Simulation summary

[HSE06+D3] HfZr3Se8 (R-3m): computed smallest direct gap = 0.943 eV, hole mass (harmonic mean over directions) = 0.279 m_e
[r2SCAN] triclinic Sn8Ge7Si (P1), Al_Ge (site 6 of 7), 1 in 14: lattice constant a = 4.294 Å, lattice constant b = 7.484 Å, lattice constant c = 14.89 Å, mean distance from the doped site to its 4 nearest neighbours = 2.556 Å, change in volume per atom = -0.198 %
[WC] VWTaC3 (P3m1): density of states within about 0.4 eV of the Fermi level = 0.491 states/eV per atom
[v2-sregTM] Ta3WC3 (R3m), (11-20) surface, 7.7 Å film: work function = 4.15 eV
[r2SCAN+D3(BJ)] trigonal Mo3VS5Se3 (P3m1): density of states within about 0.4 eV of the Fermi level = 0.103 states/eV per atom, spin polarisation near the Fermi level = -45.73 %, largest spin moment on one atom = 0.955 μB
[PET-OMat-S (machine-learned potential)] SbTe5 (P2/m), In substituting for Sb, 1 in 4: substitution energy = -0.36 eV
[PBEsol] Ru3CoAl4, (100) film, about 8 Å thick ({110} on the underlying cubic axes): work function = 4.80 eV
[r2SCAN] InGa7N7As (Pm), neutral N vacancy (site 6 of 7), 32-atom cell, from the pure elements (remark: doubtful: a reported test of magnetic order or of stability may not show what is said of it): formation energy = 0.08 eV